According to PBEsol on HSE06 geometries, an O vacancy (charge +2; 1.3 Å into the amorphous InGaZnO4 from the interface; nearest its centre are In at 2.1 Å, O at 2.6 Å and O at 2.8 Å) in a stack of a-SiO2/a-InGaZnO4 stack (remark: atoms' shifts narrowly missed their lab check; one small model of the interface; includes a wider rearrangement of the stack; atoms move off their sites) has a defect-induced In 3d core-level binding-energy shift without final-state effects, for an individual atom 2.1 Å from the defect centre of 1.05 eV, a defect-induced O 1s core-level binding-energy shift without final-state effects, for an individual atom 2.6 Å from the defect centre of 0.91 eV, a defect-induced O 1s core-level binding-energy shift without final-state effects, for an individual atom 2.8 Å from the defect centre of 1.26 eV, an initial-state contribution to the defect-induced O 1s binding-energy shift ΔEB, averaged over 2 atoms at a distance of 2.9 Å from the defect center of 0.59 eV, a defect-induced O 1s BE shift without final-state effects (one atom 3.0 Å from the defect center, 3rd highest signed value of the 3 site types there) of 0.16 eV and an initial-state ΔBE(O 1s) due to the defect (single atom, 2nd highest ΔBE of 3 site types 3.0 Å from defect center) of 0.43 eV.
At the PBEsol on HSE06 geometries level, an O vacancy with added 2 H (charge +3; spin moment 1 μB; 1.9 Å into the amorphous In3GaZn2O8 from the interface; nearest its centre are O at 1.1 Å, H at 1.2 Å and H at 1.3 Å) in a stack of a-Al2O3/a-In3GaZn2O8 stack (remark: atoms' shifts narrowly missed their lab check; one small model of the interface; includes a wider rearrangement of the stack; the passivant doesn't stay bonded at the defect) shows a defect-induced In 3d core-level binding-energy shift without final-state effects, for an individual atom 3.6 Å from the defect centre of 1.27 eV, a defect-induced Zn 2p core-level binding-energy shift without final-state effects, for an individual atom 3.6 Å from the defect centre of 0.70 eV, a defect-induced Zn 2p core-level binding-energy shift without final-state effects, for an individual atom 3.9 Å from the defect centre of 0.46 eV, a defect-induced initial-state O 1s binding-energy shift for one atom 4.0 Å from the defect center (lower-valued of 2 site types at that distance) of 0.56 eV, an initial-state O 1s core-electron binding energy shift (ΔCEBE) induced by the defect on one atom lying 4.0 Å from its centre, the higher in value of 2 classes at that radius of 1.11 eV and a defect-induced O 1s core-level binding-energy shift without final-state effects, for an individual atom 4.4 Å from the defect centre of -0.34 eV.